## wurtzite ZnO (P63mc), Sn on Zn's site next to a vacancy of Zn, charge +1, spin 1/2, about C1 symmetry, nucleus: Zn with 4 O at 1.93 to 2.00 Å, 2.0 Å from the atom with the most spin
r2SCAN on HSE06 geometries results
remark: the isotropic part lacks core polarization
isotropic hyperfine coupling constant of ⁶⁷Zn: -19.2 MHz
⁶⁷Zn anisotropic hyperfine constant b (A∥ = a + 2b): -2.13 MHz

## InGaZnO4 (No. 10), silicon-for-gallium substitution paired with an indium-site vacancy, Ga and Zn ordered in rows, charge -1, spin 1/2, on the In site with 6 O at a mean 2.19 Å, about C1 symmetry, nucleus: Zn with 5 O at 1.96 to 2.18 Å, 2.02 Å from the atom with the most spin
r2SCAN on HSE06 geometries results
remark: the isotropic part lacks core polarization
isotropic hyperfine coupling constant of ⁶⁷Zn: -28.3 MHz
⁶⁷Zn anisotropic hyperfine constant b (A∥ = a + 2b): 3.78 MHz